First-principles data

We ran PET-MAD-S 1.6 (machine-learned potential) on tetragonal SrAgPt2Sn intermetallic (space group I-4m2, no. 119) and found that its lowest optical phonon at the zone centre (negative if imaginary) is 64.29 cm⁻¹.

We ran PET-OMat-S (machine-learned potential) on monoclinic niobium diphosphide (space group C2/m, no. 12) (+3.6% strain along [010], no Poisson relaxation) and found that its lowest optical phonon at the zone centre (negative if imaginary) is 147.1 cm⁻¹.

When Ba2AsPS6 (space group R3) is calculated with r2SCAN+D3(BJ), the lowest optical phonon at the zone centre (negative if imaginary) is -60.70 cm⁻¹.

When tetragonal K2AgSbO4 (space group I-4, no. 82) ((001) in-plane biaxial strain of +2%) is calculated with PBEsol, the lowest optical phonon at the zone centre (negative if imaginary) is -36.11 cm⁻¹.

We ran PET-OMAD-S (machine-learned potential) on orthorhombic CsZn2GaSe4 (cesium zinc gallium selenide) (space group I222, no. 23) and found that its lowest optical phonon at the zone centre (negative if imaginary) is -44.06 cm⁻¹.

When hexagonal Ti2SnN (titanium tin nitride) (space group P6_3/mmc, no. 194) is calculated with PBEsol, the lowest optical phonon at the zone centre (negative if imaginary) is 70.40 cm⁻¹, the resistivity from phonons at 300 K (in the basal plane) is 17.77 μΩ cm, the resistivity from phonons at 300 K (along c) is 53.36 μΩ cm, the electron-phonon coupling constant λ is 0.468 and the electrons' mean free path at 300 K is 5.021 nm.

We ran HSE06 on tetragonal MgNbPt2 intermetallic (space group P4/mmm, no. 123) and found that its lowest optical phonon at the zone centre (negative if imaginary) is 90.41 cm⁻¹.

We ran rVV10 on hexagonal nickel dioxide (space group P6_3mc, no. 186) ((0001) in-plane biaxial strain of +0.75%) (remark: doubtful: it relaxed to a cell whose proportions differ from the given one's by over 8%) and found that its lowest optical phonon at the zone centre (negative if imaginary) is 37.09 cm⁻¹.

When trigonal Ge3C (space group P-3m1, no. 164) is calculated with HSE06, the lowest optical phonon at the zone centre (negative if imaginary) is 39.74 cm⁻¹.

When rhombohedral HfNbC2 (hafnium niobium carbide) (space group R3m, no. 160) (cell parameters taken from TiNbC2) is calculated with HSE06, the lowest optical phonon at the zone centre (negative if imaginary) is 168.3 cm⁻¹.

We ran r2SCAN on hexagonal chromium diboride (space group P6_3/mmc, no. 194) and found that its lowest optical phonon at the zone centre (negative if imaginary) is 157.7 cm⁻¹.

We ran rVV10 on SnBi2Se2Te2 (space group R3m) (+1.6% biaxial strain in the (0001) plane) and found that its lowest optical phonon at the zone centre (negative if imaginary) is 29.65 cm⁻¹.

We ran PBEsol on rhombohedral Sc2GeSe (space group R-3m, no. 166) and found that its lowest optical phonon at the zone centre (negative if imaginary) is 154.8 cm⁻¹.

When chalcopyrite AgTlSe2 (space group I-42d) is calculated with PET-MAD-S 1.6 (machine-learned potential), the lowest optical phonon at the zone centre (negative if imaginary) is 21.84 cm⁻¹.

We ran PBEsol on cubic ScIrRh6 intermetallic (space group Fm-3m, no. 225) and found that its lowest optical phonon at the zone centre (negative if imaginary) is 119.0 cm⁻¹, its electron-phonon coupling constant λ is 0.335 and its electrons' mean free path at 300 K is 8.184 nm.

When trigonal In5AlP6 (indium aluminum phosphide) (space group P3m1, no. 156) (cell parameters taken from In5AlAs6) is calculated with PET-MAD-S 1.6 (machine-learned potential), the lowest optical phonon at the zone centre (negative if imaginary) is 37.47 cm⁻¹.

When orthorhombic Zn3SeTe2 (space group Pmm2, no. 25) is calculated with Stillinger-Weber (force field), the lowest optical phonon at the zone centre (negative if imaginary) is 48.09 cm⁻¹.

We ran r2SCAN on orthorhombic PNO (space group I2_12_12_1, no. 24) and found that its lowest optical phonon at the zone centre (negative if imaginary) is 229.1 cm⁻¹, its mean electronic relative permittivity is 3.043 and its long-wavelength refractive index (mean over directions) is 1.744.

When hexagonal Ru3Zn intermetallic (space group P-6m2, no. 187) ((10-10) in-plane biaxial strain of +1%) is calculated with PBEsol, the lowest optical phonon at the zone centre (negative if imaginary) is 92.34 cm⁻¹.

When monoclinic ordered CdSnP1.5Sb0.5 (space group C2, no. 5) is calculated with r2SCAN, the lowest optical phonon at the zone centre (negative if imaginary) is 50.76 cm⁻¹.

When Mg4GaSn (space group P4/mmm) is calculated with PET-MAD-S 1.6 (machine-learned potential), the lowest optical phonon at the zone centre (negative if imaginary) is 97.31 cm⁻¹.

We ran PBEsol on orthorhombic germanium disulfide (space group Fdd2, no. 43) (uniaxial strain ε = +1.6% along [010]) and found that its lowest optical phonon at the zone centre (negative if imaginary) is 30.62 cm⁻¹.

We ran PBEsol on cubic SrMgGa2 intermetallic (space group Fm-3m, no. 225) and found that its lowest optical phonon at the zone centre (negative if imaginary) is 87.76 cm⁻¹.

We ran r2SCAN on SrCaCu2 (space group Fm-3m) and found that its lowest optical phonon at the zone centre (negative if imaginary) is 61.54 cm⁻¹, its electron-phonon coupling constant λ is 0.498 and its electrons' mean free path at 300 K is 5.970 nm.

When hexagonal bismuth selenochloride (space group P6_3mc, no. 186) is calculated with vdW-DF-cx, the lowest optical phonon at the zone centre (negative if imaginary) is 24.59 cm⁻¹.

When tetragonal ZrCuAl2 intermetallic (space group P4/mmm, no. 123) is calculated with HISS, the lowest optical phonon at the zone centre (negative if imaginary) is 111.8 cm⁻¹.

We ran HSE06 on tetragonal Ta2Al intermetallic (space group I4/mmm, no. 139) and found that its lowest optical phonon at the zone centre (negative if imaginary) is 141.8 cm⁻¹.

When cubic ZrAgCuSn intermetallic (space group F-43m, no. 216) is calculated with MACE-MPA-0 (machine-learned potential), the lowest optical phonon at the zone centre (negative if imaginary) is 109.2 cm⁻¹.

When Ba4Tl3InBi4 (space group Cm) (on the lattice of Ba4Tl3InSb4) is calculated with PBEsol, the lowest optical phonon at the zone centre (negative if imaginary) is 33.32 cm⁻¹.

We ran MACE-MPA-0 (machine-learned potential) on tetragonal ZrIr2Zn intermetallic (space group P4/mmm, no. 123) and found that its lowest optical phonon at the zone centre (negative if imaginary) is 111.8 cm⁻¹.

When tetragonal Co2Pt2NiAl intermetallic (space group P4mm, no. 99) is calculated with EAM (force field) (remark: doubtful: it relaxed to a cell whose proportions differ from the given one's by over 8%), the lowest optical phonon at the zone centre (negative if imaginary) is 61.40 cm⁻¹.

We ran MEAM (force field) on CoNi5 (space group P4/mmm) (-1.6% uniaxial strain along [110]) and found that its lowest optical phonon at the zone centre (negative if imaginary) is 104.8 cm⁻¹.